Calculated properties

Calculations on interstitial Ag (Ag_i) in monoclinic Bi2Si2O7 [No. 12] with r2SCAN, against HSE06's band edges yield a donor ionisation energy (EC − ED) of 1.23 eV and a deepest defect transition level, from the nearer of the VBM and CBM of 1.23 eV.